Calculated properties

| Formula | Symmetry | Theory | Refractive index at 589 nm (across c) | Refractive index at 589 nm (along c) |
|---|---|---|---|---|
| BaAgInF6 | P312 | r2SCAN shifted to the HSE06 gap | 1.49 | 1.48 |